Formula  Space group  Case  Functional  Result
Sn3V3P8  P-6  at 1 GPa  PBEsol  density ρ 4.221 g/cc; mean nearest-neighbour (NN) spacing 2.360 angstrom; mean V-site bond distance (CN = 4) 2.314 angstrom
CsAuBr₂Cl  Cm, no. 8  -  PET-OMat-S+D3(BJ) (machine-learned potential)  cell volume per atom 33.0 Å³/atom